Simulation summary

With r2SCAN+rVV10, we obtain for a single Co adatom on Ru(0001) with Sn in a quarter of its top layer (remark: this method missed its lab check on metal adatoms; the slab's magnetism may be an artefact; the added element's arrangement is assumed) an adsorption energy relative to the free atom (negative = bound) of -3.662 eV. With r2SCAN+rVV10, we obtain for an isolated Al adatom on Cu(111) under 1.5% biaxial tensile strain (remark: this method missed its lab check on metal adatoms) an adsorption energy relative to the free atom (negative = bound) of -3.361 eV.